Calculated properties

Within DFT-HSE06, the (001) facet of InZn5Zr6 in Immm (19.6 Å slab) is found to have a WF of 3.99 eV.
Within DFT-HSE06, a neutral vacant Cu site (VCu) in CuCaF6 in R-3 (supercell size: 32 atoms, reference: pure elements) (remark: doubtful: it includes the strain energy of another functional's geometry) is found to have a defect formation energy of 6.92 eV.
Within sX-LDA, the (001) facet of RbSb in P2_12_12_1 (6.4 Å slab) is found to have a VBM depth below vacuum of 2.51 eV.
SnBa2Ge in Amm2 was studied in MACE-MPA-0 (machine-learned potential) (remark: without LO-TO splitting), where its highest Γ-point phonon frequency equals 143 1/cm.